Calculated properties

With r²SCAN on r²SCAN+rVV10 geometries, we obtain for reacted CO2 (turned into C2H3O2 (with CH3 from the slab, on Si)) on α-cristobalite SiO2(101) slab with 4.9 Si-bound CH3 per nm² of surface (at a coverage of 0.61/nm²) (remark: other products may be lower) a shift of the vacuum level by the adsorbate (relative to the adsorbate-free surface) of -0.03 eV.